Calculated properties

Task: estimate the LAK with a full core hole on r²SCAN geometries result for an O atom (neighbours Ga at 1.87 Å (which has 4 O), In at 2.11 Å (4 O), In at 2.12 Å (5 O); 3.29 Å from the defect) at an O vacancy (charge 0; the missing O was bonded to 3 In and 1 Ga; nearest metals In at 1.6 Å, In at 2.2 Å, In at 2.5 Å, Ga at 2.6 Å and Zn at 3.4 Å) in InGaZnO<sub>4</sub> in a low-density amorphous state at 4.75 g/cm³ (remark: such values missed their lab check; a learned potential made the glass).
Answer: oxygen K-edge absorption threshold shift ΔE relative to the same atom in the absence of the defect -0.52 eV and ΔE<sub>centroid</sub> (O K-edge XAS, relative to the same atom without the defect) 0.39 eV

Q: What does LAK with a full core hole on r²SCAN geometries give for an O atom (of a hydroxyl; neighbours Zn at 2.01 Å (which has 4 O), In at 2.27 Å (5 O), In at 2.62 Å (7 O); H at 0.970 Å; 0.97 Å from the defect) at interstitial H (charge +1; as a hydroxyl; nearest metals Zn at 2.4 Å, In at 2.7 Å, In at 2.8 Å, Zn at 2.9 Å and Ga at 3.2 Å) in amorphous multicomponent oxide with In, Ga and Zn cations in a mole ratio of 1:4:1 (remark: such values missed their lab check; a learned potential made the glass)?
A: The oxygen K-edge absorption threshold shift ΔE relative to the same atom in the absence of the defect is 1.76 eV and the ΔE<sub>centroid</sub> (O K-edge XAS, relative to the same atom without the defect) is 0.80 eV.